First-principles data

aqueous conversion of [B(HPO4)(OH)2]⁻ (trigonal planar, singlet, ligand bound by 1 phosphoryl O, protonated at phosphoryl O) to [B(H2PO4)(OH)3]⁻ (tetrahedral, singlet, ligand bound by 1 phosphoryl O, protonated at phosphoryl O ×2), balanced by liquid water; ligand, in any protonation state: phosphate
functional: ωB97M-V/SMD//B3LYP-D4 with no outer waters
remark: not checked against measurements
standard Gibbs energy change at 25 °C: 19.4 kJ/mol

aqueous conversion of [Fe(C5HF6O2)(H2O)4]²⁺ (octahedral, sextet, ligand bound by 2 carbonyl O) to [Fe(C5HF6O2)(H2O)5]²⁺ (octahedral, sextet, ligand bound by 1 carbonyl O), balanced by liquid water; ligand, in any protonation state: hexafluoroacetylacetonate
functional: PBE0-D3(BJ)/SMD//B3LYP-D4 with no outer waters
remark: not checked against measurements
standard Gibbs energy change at 25 °C: 25.9 kJ/mol